Formula	Space group	System	Theory	Remark	Result
MnTe	P63/mmc	+3% biaxial strain in the (11-20) plane, other dimensions held	DFT-PBE	doubtful	density of states within about 0.2 eV of the Fermi level 0.208 states/eV per atom
tetragonal Ga₂NP	P-4m2, #115	-	DFT-r2SCAN	-	volume 15.5 Å³/atom
monoclinic ordered NiGe₀.₂₅Si₀.₇₅	P2₁, #4	-	WC	doubtful: it includes the strain energy of another functional's geometry	energy of formation -0.51 eV/atom
Ba2ZrPbO6	I4/m	-	LDA (VWN)	-	mean electron mass 0.37 m_e